Simulation summary

Crystal; System; Theory; Remark; Result
interstitial N in a stack of orthorhombic Hf0.5Zr0.5O2 between W(001) electrodes with 6.0 more O per nm²; in the outermost electrode plane at interface 1, 7.5×10¹³ cm⁻²; hybrid DFT (HSE06); "one site in one model; not checked against measurements"; formation energy at the electrode's Fermi level (against N2 molecules) -1.68 eV
Si substituting for Mo in an amorphous Al2O3 capacitor with Mo(110) electrodes and 6.2 additional O atoms per nm²; electrode termination layer at interface 1, bonded to 6 Mo and 3 O atoms, sheet density 8.9×10¹³/cm²; DFT (PBEsol); "one site in one model; not checked against measurements"; formation energy at the electrode's Fermi level (against Si and bcc Mo) -0.42 eV
O vacancy in an Ru(0001)-electrode stack of amorphous SiO2 holding 1.1 more O per nm²; 2.0 Å from the outermost atomic plane of the electrode at interface 1, coordinated by 1 Ru and 1 Si, 10.5×10¹³ cm⁻²; hybrid DFT (HSE06); "one site in one model; run without spin; not checked against measurements"; "formation energy at the electrode's Fermi level (against O2 molecules) 3.54 eV; scavenging energy to move this site's O into the electrode (negative if favourable) (between the electrode's inner atoms) 4.70 eV; energy to move this site's O to the nearer interface (negative if favourable) 0.39 eV"
an O vacancy in a stack of amorphous ZrO2 between TiN(001) electrodes; 7.9 Å from the electrode's outer plane at interface 1, in the amorphous ZrO2, at a site bonded to 4 Zr, 8.6×10¹³ per cm²; hybrid DFT (HSE06); "one site in one model; only metastable here; includes a wider rearrangement of the stack; a lone defect's would differ; far spins add noise; not checked against measurements"; "formation energy at the electrode's Fermi level (against O2 molecules) 5.47 eV; scavenging energy to move this site's O into the electrode (negative if favourable) (between the electrode's inner atoms) 7.04 eV; scavenging energy to move this site's O into the electrode (negative if favourable) (in a vacancy of N that the electrode already has) 1.45 eV"
substitutional N_O in a TiN(111)/o-Hf0.5Zr0.5O2/TiN(111) stack; 8.8 Å from the surface atomic plane of the electrode at interface 2, on an orthorhombic Hf0.5Zr0.5O2 site coordinated to 2 Hf and 1 Zr, areal concentration 6.3×10¹³ cm⁻²; LAK; "one site in one model; far spins add noise; not checked against measurements"; formation energy at the electrode's Fermi level (against N2 molecules and O2 molecules) 2.85 eV
an O vacancy in a stack of amorphous Al2O3 between TiN(001) electrodes; 6.8 Å from the electrode's outer plane at interface 2, in the amorphous Al2O3, at a site bonded to 3 Al, 8.6×10¹³ per cm²; LAK; "one site in one model; not checked against measurements"; "formation energy at the electrode's Fermi level (against O2 molecules) 6.30 eV; scavenging energy to move this site's O into the electrode (negative if favourable) (on an inner site of the electrode's N, which is pushed towards the interface or into it) 6.87 eV; scavenging energy to move this site's O into the electrode (negative if favourable) (in a vacancy of N that the electrode already has) 1.81 eV; energy to move this site's O to the nearer interface (negative if favourable) 1.62 eV"
O vacancy in an W(110)-electrode stack of amorphous HfO2 holding 6.2 more O per nm²; 4.0 angstrom from the electrode's outer atomic plane at interface no. 1, inside non-crystalline HfO2, bonding partners 4 Hf, 8.8×10¹³ per square centimetre; DFT (r2SCAN); "one site in one model; only metastable here; includes a wider rearrangement of the stack; not checked against measurements"; "formation energy at the electrode's Fermi level (against O2 molecules) 6.14 eV; scavenging energy to move this site's O into the electrode (negative if favourable) (between the electrode's inner atoms) 6.22 eV; energy to move this site's O to the nearer interface (negative if favourable) 2.13 eV"
oxygen vacancy in Ru(0001)/a-Al2O3/Ru(0001) stack; 5.5 angstrom from the electrode's outer atomic plane at interface no. 2, inside non-crystalline Al2O3, bonding partners 3 Al, 10.5×10¹³ per square centimetre; DFT (r2SCAN); "one site in one model; includes a wider rearrangement of the stack; not checked against measurements"; "formation energy at the electrode's Fermi level (against O2 molecules) 5.30 eV; scavenging energy to move this site's O into the electrode (negative if favourable) (between the electrode's inner atoms) 6.23 eV; energy to move this site's O to the nearer interface (negative if favourable) 2.14 eV"